Calculated properties

BaYAgTe2S (Cmcm) | r2SCAN+rVV10 | mean Bader effective charge QB of Ag 0.12 e | mean Bader effective charge QB of Ba 1.43 e | mean Bader effective charge QB of Y 1.92 e | mean Bader effective charge QB of Te -1.13 e | mean Bader effective charge QB of S -1.22 e
WCo7 (Fm-3m) | r2SCAN meta-GGA | mean Bader effective charge QB of W 0.61 e | mean Bader effective charge QB of Co -0.09 e
Li4CrU3S8 (C2/m) | r2SCAN meta-GGA | mean Bader effective charge QB of Li 0.91 e | mean Bader effective charge QB of Cr 1.21 e | mean Bader effective charge QB of U 1.95 e | mean Bader effective charge QB of S -1.34 e
Pd4Te3Se2 (C2/m) | r2SCAN meta-GGA | mean Bader effective charge QB of Pd 0.01 e | mean Bader effective charge QB of Te 0.22 e | mean Bader effective charge QB of Se -0.34 e
Ni8Pd2Cu (P-1) | r2SCAN meta-GGA | mean Bader effective charge QB of Ni 0.08 e | mean Bader effective charge QB of Pd -0.35 e | mean Bader effective charge QB of Cu 0.09 e
Sc4NiZnGa2 (R-3m) | r2SCAN meta-GGA | mean Bader effective charge QB of Sc 1.45 e | mean Bader effective charge QB of Ni -1.57 e | mean Bader effective charge QB of Zn -1.04 e | mean Bader effective charge QB of Ga -1.60 e
Sc2Ni2Pt (P4/mbm) | r2SCAN meta-GGA | mean Bader effective charge QB of Sc 1.59 e | mean Bader effective charge QB of Ni -0.89 e | mean Bader effective charge QB of Pt -1.40 e
Zr4Os2N (Fd-3m) | r2SCAN meta-GGA | mean Bader effective charge QB of Zr 1.57 e | mean Bader effective charge QB of Os -2.19 e | mean Bader effective charge QB of N -1.88 e
Ta2Mn3Co (R-3m) | r2SCAN meta-GGA | mean Bader effective charge QB of Ta 0.76 e | mean Bader effective charge QB of Mn -0.24 e | mean Bader effective charge QB of Co -0.82 e
ScMg2Pt3 (P4/mmm) | r2SCAN meta-GGA | mean Bader effective charge QB of Sc 1.68 e | mean Bader effective charge QB of Mg 1.62 e | mean Bader effective charge QB of Pt -1.64 e
Ba2NiO4 (I4/mmm) | r2SCAN+U | mean Bader effective charge QB of Ba 1.55 e | mean Bader effective charge QB of Ni 1.45 e | mean Bader effective charge QB of O -1.14 e
Sc4RuCu2Zn (R-3m) | r2SCAN meta-GGA | mean Bader effective charge QB of Sc 1.49 e | mean Bader effective charge QB of Ru -2.09 e | mean Bader effective charge QB of Cu -1.28 e | mean Bader effective charge QB of Zn -1.30 e
AgRu3O12 (R3c) | r2SCAN meta-GGA | mean Bader effective charge QB of Ag 1.00 e | mean Bader effective charge QB of Ru 2.37 e | mean Bader effective charge QB of O -0.68 e
NiRhPd (Cm) | r2SCAN meta-GGA | mean Bader effective charge QB of Ni 0.23 e | mean Bader effective charge QB of Rh -0.07 e | mean Bader effective charge QB of Pd -0.16 e
YPd8Zn2 (C2/m) | r2SCAN meta-GGA | mean Bader effective charge QB of Y 1.74 e | mean Bader effective charge QB of Pd -0.35 e | mean Bader effective charge QB of Zn 0.52 e
Pa2AsON (P3m1) | r2SCAN meta-GGA | mean Bader effective charge QB of Pa 2.23 e | mean Bader effective charge QB of As -1.49 e | mean Bader effective charge QB of O -1.33 e | mean Bader effective charge QB of N -1.65 e